Computed values

Q: What does hybrid DFT (HSE06) give for Re_Hf in monoclinic hafnium oxide (P21/c) (spin magnetic moments of 3 and 2 μB in charge states 0 and -1, respectively) (remark: the host also self-traps holes; such energies were too low in their lab check)?
A: The vertical emission energy for radiative hole capture at charge state -1 is 3.81 eV and the vertical optical ionization energy, hole to the valence band, initial charge state 0 is 5.47 eV.